Simulation summary

- Ag₅InSr, slab cut parallel to the (100) plane, ≈7 Å thick, Ag → Hg substitution at the outermost Ag sites: DFT (LDA) (remark: doubtful) DOS within ~0.2 eV of E_F 0.292 states/eV per atom
- monoclinic MgNa₆Sn₂ [C2/m]: MACE-MPA-0 (machine-learned potential) lowest optical phonon frequency at Γ (imaginary shown as negative) 42.38 cm⁻¹
- trigonal Mn₂O₆Ti(101̄0) surface [P3̄1m], 12.4-Å-thick slab: DFT-HSE06 (remark: not the ground state) magnetic moment 0.67 Bohr magnetons per atom
- RhCo4 [I4/mmm], (110) surface, 3.6 Å film: DFT-HSE06 (remark: doubtful: the cells may be in different spin or electronic states, so their differences needn't come from the stated change) magnetic moment 1.87 Bohr magnetons per atom
- hexagonal BaIn₉Rh₂ [P6/mmm], Pd_Rh defect, 1/4 substitution: DFT-r2SCAN unit cell dimension a 8.899 Å, lattice constant c 4.352 Å, avg. dopant–NN distance (9 neighbors) 2.822 Å, atomic volume change ΔΩ/Ω_0 0.985 %
- orthorhombic Ga₂STe₂(100) surface [Imm2], 8.2-Å-thick slab: DFT (LDA) electron affinity χ 4.10 eV
- trigonal Au₃Pt₂Y₃ [P31m]: DFT-PBEsol unit cell dimension a 7.240 Å, lattice constant c 3.654 Å
- hexagonal Ta [P6₃/mmc]: OFR2 DOS within ~0.4 eV of E_F 0.752 states/eV per atom
- monoclinic BTe₄Zr₄(010) surface [C2/m], 7.5-Å-thick slab: DFT-PBEsol mean nearest-neighbour distance 2.527 Å, extent of the slab's atomic coordinates along the surface normal 6.341 Å, separation of the closest pair of atoms 2.278 Å
- tetragonal Cu₂LaZn₄ [I4/mmm]: DFT-r2SCAN DOS within ~0.4 eV of E_F 0.292 states/eV per atom
- Ti5Au2Al [I4/mmm]: DFT-PBEsol elastic stiffness c33 182.9 GPa, elastic stiffness c44 92.22 GPa, Poisson's ratio from the Hill-averaged bulk and shear moduli 0.303, isotropic aggregate V_P 5.037 km s⁻¹, polycrystalline shear wave velocity 2.675 km s⁻¹, θ_D from the mean sound velocity 351.6 K
- Mg2Zn3S4Te [R3m], (11-20) surface, 5.9 Å film: DFT-PBEsol ionization potential 5.79 eV